| formula | space group | system | method | remark | result | measured |
|---|---|---|---|---|---|---|
| YTaO4 | P-4m2, No. 115 | - | PBEsol | - | harmonic average of the effective mass of holes over crystal directions 1.334 m0 | - |
| SrFeCO2 | P4/mmm, No. 123 | - | PBE | - | total magnetic moment per atom 0.3 μB/atom | - |
| InGaSSe | P3m1 | +3% biaxial strain in the (0001) plane | LDA | doubtful: the gap is so narrow that the bands may be crossed or inverted | calculated band gap 0.1 eV | - |
| Si3GeN4SeO | P1, No. 1 | biaxial ε∥ = +1.5%, (100) plane | CHGNet 0.3.0+D3(BJ) (machine-learned potential) | - | average volume per atom 13 Å^3/atom | - |
| Chevrel phase Mo6CaS8 | - | - | PBE | doubtful | DOS within ~0.4 eV of EF 0.482 states/eV per atom | - |
| Pb2HgS3 | P-3m1, No. 164 | - | LDA | doubtful: the gap is so narrow that the bands may be inverted | harmonic average of the effective mass of holes over crystal directions 0.257 m0 | - |
| CuAl2SiO6 | P-6m2 | at 3 GPa | r2SCAN | - | calculated band gap 0.0 eV | - |
| ordered Hf0.25Zr0.5Ti0.25N | F222, No. 22 | - | BLYP | - | calculated band gap 0.0 eV | - |
| Na2Be3S4 | P-6m2, No. 187 | biaxial ε∥ = +2.4%, (0001) plane | PBEsol | - | lowest zone-center optical phonon frequency (negative if imaginary) 72.37 cm^-1; direction-averaged optical dielectric constant 3.799; long-wavelength refractive index n∞ averaged over polarisation directions 1.949; double refraction (ne − no) -0.323 | - |
| GaTe | - | sheet | PBEsol | - | average in-plane Young's modulus Y2D 58.92 N/m | - |
| YSc3Ga3N7 | R3m, No. 160 | - | SCAN | - | effective mass of electrons 0.43 m0 | - |
| cubic CsGeI3 | - | - | PBEsol | - | ρ 4.810 g/cm^3; average nearest-neighbor distance ⟨dNN⟩ 3.179 angstrom; lattice parameter a 5.871 angstrom; ⟨dNN⟩ (Ge site, 6-fold coordination) 2.936 angstrom | a = 6.05 Å (cubic perovskite, 573 K) |